[rev-vdW-DF2//r2SCAN+rVV10] initially bare Al(110), after adsorbing 13.3 Cl per nm², reaction 1/2 Cl2(g) → Cl(surface), 0.90 nm² cell (remark: r2SCAN+rVV10 missed its lab check; a rebuilt layer, which a real surface needn't reach): mean reaction energy (from zero up to this coverage) = -2.24 eV, mean reaction energy (from 8.9 per nm² up to this coverage) = -2.13 eV
[r2SCAN+rVV10] H/AlN(101̄0) with 6.5 H atoms nm⁻² adsorbed on the originally clean surface, reaction H(g) → H(surface), lateral cell area of 0.93 nm² (remark: not checked against measurements): mean reaction energy (from zero up to this coverage) = -3.21 eV
[rev-vdW-DF2//r2SCAN+rVV10] F-bearing a-HfO₂ + 5.0 HF(ads)/nm² in a rearranged geometry, reaction HF(g) → HF(surface, split or whole), lateral cell area of 1.20 nm² (remark: not checked against measurements; a rebuilt layer, which a real surface needn't reach; one patch of a glass that a learned potential made): mean reaction energy (from zero up to this coverage) = -1.14 eV, mean reaction energy (from 3.3 per nm² up to this coverage) = -0.96 eV
[rev-vdW-DF2//r2SCAN+rVV10] Si(100)-(2×1):H,OH (one OH and one H per dimer, every OH on the same side of the row) after substituting F for 0.8 OH per nm², reaction OH(surface) + HF(g) → F(surface) + H2O(g), lateral cell area of 1.18 nm² (remark: r2SCAN+rVV10 missed its lab check on metals): mean reaction energy (from zero up to this coverage) = -0.33 eV